formula	symmetry	theory	result
TiFePt₂	I4/mmm, No. 139	r²SCAN	Fe–Pt nearest-neighbor distance 2.73 Å; Ti–Pt nearest-neighbor distance 2.73 Å
Cs₂RbVOF₅	I4mm, No. 107	r²SCAN+U	V–O nearest-neighbor distance 1.64 Å; V–F nearest-neighbor distance 1.94 Å; Rb–F nearest-neighbor distance 2.66 Å; Cs–F nearest-neighbor distance 3.20 Å
Mn₅Ge	Cmmm, No. 65	r²SCAN	Mn–Ge nearest-neighbor distance 2.67 Å; dNN(Mn–Mn) 2.67 Å
La8RuIr5	I-4	r²SCAN	La–Ru nearest-neighbor distance 2.82 Å; La–Ir nearest-neighbor distance 2.86 Å
Pu₂Ti₂O₅Te₂	I4/mmm, No. 139	r²SCAN+rVV10	Ti–O nearest-neighbor distance 1.80 Å; Pu–O nearest-neighbor distance 2.41 Å; Pu–Te nearest-neighbor distance 3.13 Å
Ta₅Ru₆Sb	Immm, No. 71	r²SCAN	Ru–Sb nearest-neighbor distance 2.66 Å; Ta–Ru nearest-neighbor distance 2.66 Å
AgAu(CN)₄	P2/c, No. 13	r²SCAN	C–N nearest-neighbor distance 1.15 Å; Au–C nearest-neighbor distance 1.99 Å; Ag–N nearest-neighbor distance 2.19 Å
NaYSnCl₆	P3̄1c, No. 163	r²SCAN+rVV10	Y–Cl nearest-neighbor distance 2.64 Å; Na–Cl nearest-neighbor distance 2.75 Å; Sn–Cl nearest-neighbor distance 2.84 Å
MgUF₆	Fm3̄m, No. 225	r²SCAN+U	Mg–F nearest-neighbor distance 1.98 Å; U–F nearest-neighbor distance 2.19 Å
Ca₂Au₈Sn	C2/m, No. 12	r²SCAN	dNN(Au–Au) 2.75 Å; Au–Sn nearest-neighbor distance 2.84 Å; Ca–Au nearest-neighbor distance 3.03 Å
Tl₃Mn₂CrF₉	C2/m, No. 12	r²SCAN+U	Cr–F nearest-neighbor distance 2.01 Å; Mn–F nearest-neighbor distance 2.08 Å; Tl–F nearest-neighbor distance 2.81 Å
TlAlV2O8	C2/m	r²SCAN	V–O nearest-neighbor distance 1.65 Å; Al–O nearest-neighbor distance 1.88 Å; Tl–O nearest-neighbor distance 2.24 Å
Hf8MnNi2	C2/m	r²SCAN	Hf–Ni nearest-neighbor distance 2.45 Å; Hf–Mn nearest-neighbor distance 2.57 Å
Y₃Au₄In₂	Amm2, No. 38	r²SCAN	Au–In nearest-neighbor distance 2.79 Å; dNN(Au–Au) 2.94 Å; Y–Au nearest-neighbor distance 3.02 Å
KCaZnF₆	Imma, No. 74	r²SCAN	Zn–F nearest-neighbor distance 1.87 Å; Ca–F nearest-neighbor distance 2.21 Å; K–F nearest-neighbor distance 2.66 Å
HfGeSe₃	Pnma, No. 62	r²SCAN+rVV10	Ge–Se nearest-neighbor distance 2.56 Å; Hf–Se nearest-neighbor distance 2.64 Å